crystal & theory & shortest C–Mo bond length between adsorbate and surface [Å] & shortest H–Mo bond length between adsorbate and surface [Å] & shortest O–Mo bond length between adsorbate and surface [Å] & longest C-C bond length in the adsorbate [Å] & d(C–H) in the adsorbate [Å] & d(C–O) in the adsorbate [Å] \\
\hline
CHCCHCHCHO adsorbed on Mo(110) & rev-vdW-DF2 & 2.16 & 2.06 & 2.13 & 1.45 & 1.16 & 1.40 \\